{"formula": "ZrN", "sg": "Fm-3m", "case": "Be on N's site, rich limits set by the pure elements or spontaneous vacancies, ignoring other compounds", "xc": "optB86b-vdW on r²SCAN geometries", "remark": "not checked against measurements", "Be impurity formation energy in the Zr-rich limit, referenced to bulk Be [eV]": 1.46, "Be impurity formation energy in the N-rich limit, referenced to bulk Be [eV]": 4.28}
{"formula": "NiSi", "sg": "#62", "case": "point defect Be_Ni", "xc": "r2SCAN meta-GGA", "remark": "not checked against measurements", "solution energy of Be relative to bulk Be and bulk Ni [eV]": 2.00}
{"formula": "NiSi2", "sg": "#225", "case": "point defect Hf_Si, rich limits set by the pure elements or spontaneous vacancies, ignoring other compounds", "xc": "PBEsol on r²SCAN geometries", "remark": "not checked against measurements", "Hf impurity formation energy in the Ni-rich limit, referenced to bulk Hf [eV]": -0.36, "Hf impurity formation energy in the Si-rich limit, referenced to bulk Hf [eV]": 0.32}
{"formula": "AuAl2", "sg": "#225", "case": "point defect Sc_Au, rich limits set by the pure elements or spontaneous vacancies, ignoring other compounds", "xc": "r2SCAN meta-GGA", "remark": "not checked against measurements", "Sc impurity formation energy in the Au-rich limit, referenced to bulk Sc [eV]": 3.10, "Sc impurity formation energy in the Al-rich limit, referenced to bulk Sc [eV]": 1.64}
{"formula": "Mo3Si", "sg": "#223", "case": "point defect P_i, most stable site, P next to 1 Si and 3 Mo, host Si displaced off the lattice sites, P taken from PH3 with release of H2", "xc": "r2SCAN meta-GGA", "remark": "not checked against measurements", "solution energy E_sol excluding zero-point energy [eV]": 5.43, "ZPE-corrected solution energy [eV]": 5.27}
{"formula": "Ti2AlN", "sg": "#194", "case": "point defect Sn_Al", "xc": "RPBE on r²SCAN geometries", "remark": "not checked against measurements", "solution energy of Sn relative to bulk Sn and bulk Al [eV]": 0.13}
{"formula": "IrSi", "sg": "#62", "case": "point defect Hf_Si", "xc": "RPBE on r²SCAN geometries", "remark": "not checked against measurements", "solution energy of Hf relative to bulk Hf and bulk Si [eV]": 0.62}
{"formula": "HfN", "sg": "#225", "case": "point defect Pd_N, rich limits set by the pure elements or spontaneous vacancies, ignoring other compounds", "xc": "r2SCAN meta-GGA", "remark": "not checked against measurements", "Pd impurity formation energy in the Hf-rich limit, referenced to bulk Pd [eV]": 3.22, "Pd impurity formation energy in the N-rich limit, referenced to bulk Pd [eV]": 4.11}
{"formula": "amorphous phase of GeSe2", "case": "one N2 molecule, at one cell's lowest site, centred 3.61 Å from the nearest atom of the undisturbed glass, closest contact N to Se 3.53 Å", "xc": "r²SCAN on r²SCAN+rVV10 geometries", "remark": "not checked against measurements; a learned potential made the glass", "solution energy E_sol (gas-phase reference, negative = bound) [eV]": -0.02}
{"formula": "VN", "sg": "#187", "case": "point defect Be_N, rich limits set by the pure elements or spontaneous vacancies, ignoring other compounds", "xc": "PBEsol on r²SCAN geometries", "remark": "not checked against measurements; a structure wasn't relaxed in its final electronic state", "Be impurity formation energy in the V-rich limit, referenced to bulk Be [eV]": 3.93, "Be impurity formation energy in the N-rich limit, referenced to bulk Be [eV]": 6.69}
{"formula": "an extra Pd atom in hydrogenated amorphous silicon carbonitride (SiCN:H) with 39% H", "case": "charge 0, mean over cells' lowest sites", "xc": "PBEsol on r²SCAN geometries", "remark": "not checked against measurements; the glass is a bond-switching model", "heat of solution relative to bulk Pd [eV]": 0.84, "E_sol vs. isolated Pd atom [eV]": -3.60}
{"formula": "TaC", "sg": "#225", "case": "point defect Cd_i", "xc": "RPBE on r²SCAN geometries", "remark": "not checked against measurements; it pushes an atom of C off its site", "heat of solution of Cd from bulk cadmium [eV]": 11.80}
{"formula": "RhSi", "sg": "#62", "case": "point defect Al_i", "xc": "r2SCAN meta-GGA", "remark": "not checked against measurements; it pushes an atom of Si off its site", "heat of solution of Al from bulk aluminum [eV]": 1.86}
{"formula": "Pt atom inserted into amorphous Si3N4", "case": "charge +1, Fermi level at mid-gap, mean over cells' lowest sites", "xc": "HSE06 on r²SCAN geometries", "remark": "not checked against measurements; a learned potential made the glass; the guest binds to a flaw of the glass in some cells", "E_sol vs. isolated Pt atom [eV]": -2.68}
{"formula": "ZrSi2", "sg": "Cmcm", "case": "Bi on Si's site, the lowest of the inequivalent sites", "xc": "r2SCAN meta-GGA", "remark": "not checked against measurements", "solution energy of Bi relative to bulk Bi and bulk Si [eV]": 1.84}
{"formula": "NbC", "sg": "#225", "case": "point defect O_i, most stable site, O taken from O2 gas", "xc": "PBEsol on rescaled r²SCAN geometries", "remark": "not checked against measurements; the defect's cell may have distorted, which slightly raises its energy", "solution energy E_sol excluding zero-point energy [eV]": 1.43, "energy of solution corrected for zero-point vibrations using r2SCAN frequencies [eV]": 1.44}